| crystal | system | method | remark | length of the new Ga-O bond in the product [Å] |
|---|---|---|---|---|
| hydroxylated β-Ga2O3(010) with a terminal-OH coverage of 5.8 per nm² and a bridging-OH coverage of 5.8 per nm² | reaction O-H* + O-GaMe2* → (O)2GaMe* + CH4 (later ligand exchange; following O-H* + GaMe3 → O-GaMe2* + CH4; the grafted Ga is bonded to one O and one OH of the surface), surface supercell of 1.37 nm² | r2SCAN+rVV10 | - | 1.95 |
| hydroxylated bixbyite In2O3(111) surface with a bridging OH density of 3.4 nm⁻² | reaction O-H* + O-GaMe2* → (O)2GaMe* + CH4 (later ligand exchange; following O-H* + GaMe3 → O-GaMe2* + CH4; the grafted Ga is bonded to one O and one OH of the surface), surface supercell of 1.78 nm² | r2SCAN+rVV10 | may be largely strain | 2.03 |